According to rev-vdW-DF2 on r2SCAN+rVV10 geometries, Au adatom on freestanding pristine 1H-WSe2 monolayer, biaxially stretched by 6% (remark: the same calculation in r2SCAN+rVV10 missed its lab check) has a maximum binding energy over all sites, relative to the free atom (positive = bound) of 0.90 eV and a transition-state energy for penetration relative to the free atom of 0.55 eV.